When HfTi2Ru2NiGa2Al in #38 is calculated with rSCAN (remark: doubtful: it includes the strain energy of another functional's geometry), the energy of mixing from Ti3Ru2NiGa2Al and Hf3Ru2NiGa2Al in the Amm2 structure is 13.40 meV/atom.